According to r²SCAN+rVV10, the reaction Si-N + HF → Si-F + H-N of one molecule with one Si-N bond in Si3N4 with an amorphous structure (at one 1.66 Å bond picked for a low transition state, with the attacked Si bonded to 4 N, and the leaving N to 3 Si at angles of 113° and 121° to the bond) (remark: not checked against measurements; a learned potential made the glass) has a reactant complex energy with respect to the isolated molecule and the empty glass of -0.64 eV.
According to r²SCAN+rVV10, a 2-atom Ta cluster on CH3-terminated Si(111), with one CH3 per top-layer Si atom (remark: a lower structure may have been missed; this method missed its lab check; reactions weren't searched for, so a lower one may exist) has an energy of the surface-bond-breaking configuration relative to the lowest-energy intact configuration of -5.51 eV.